First-principles data

[harmonic transition-state theory on RPBE//rev-vdW-DF2] surface reaction RhH(PF3)4(ads) → RhH(PF3)3(ads) + PF3(ads) on Rh(111) at an initial PF3 coverage of 1.9 nm⁻², 1.57 nm² cell (remark: may be too fast, as any rise to the separated fragments isn't counted): log10 of the reaction probability per collision from the gas (300 °C, if the layer doesn't block it) = -17.2